Calculated properties

HSE06 gives the InLaOSe2 (101) surface (P4/nmm, no. 129) (film thickness 7.8 Å) a calculated electronic band gap of 2.31 eV.
sX-LDA gives Cd replacing Fe (site 2 of 2) in 6H-BaFeO3 (P63/mmc, no. 194) (1 out of 6) a net μ_spin per cell of 18 μ_B and a maximum local spin moment of 4.493 μ_B.
r2SCAN gives Ta replacing Mo (site 1 of 2) in MgMo2O8Zn (P2, no. 3) (1 out of 4) a length of lattice vector a of 4.673 Å, a lattice parameter b of 5.711 Å, a lattice parameter c of 4.943 Å, an average nearest-neighbor distance at the 4-coordinate dopant site of 1.921 Å and an atomic volume change ΔΩ/Ω_0 of 0.841 %.
r2SCAN gives the Co3V (111) surface (Pm-3m, no. 221) (film thickness 10.0 Å) (remark: doubtful) a surface formation energy of 2.15 J/m².
HSE06 gives a neutral Rh-on-Pt antisite (site 5 of 5) in Pt14RhW (P4/mmm, no. 123) (32 atoms per supercell) a DOS near E_F (about ±0.4 eV) of 0.886 states/eV per atom.
r2SCAN gives AlAsGaSb (P2/m, no. 10) a V/N of 26.6 Å³/atom.
PET-OMat-S (machine-learned potential) predicts that CoAu5InSn (Pm) has a V/N of 18.4 Å³/atom.
HSE06 gives CsAgS3 (C2/c) a m_e* of 0.55 m_e.